LAK on r²SCAN geometries run on amorphous InGaZnO4, Ga atom (bonded to 5 O; to 4 O without the defect; 2.64 Å from the defect) at interstitial H (charge -1; as a hydroxyl; nearest metals In at 2.4 Å, Zn at 2.5 Å, Ga at 2.6 Å, Zn at 2.9 Å and In at 3.0 Å) (remark: such values missed their lab check; a learned potential made the glass; the structure isn't a minimum in HSE06; it may ionize in a larger cell; metals trap two of the electrons, and in HSE06 such forms are almost never as stable as charge +1) finished: C_Q (e²qQ/h) of ⁷¹Ga = -16.5 MHz